Calculated properties

* (001)-oriented Nb4Ru surface [C2/m], 8.5 Å film: WC (remark: doubtful: it includes the strain energy of another functional's geometry) surface formation energy 2.81 J/m2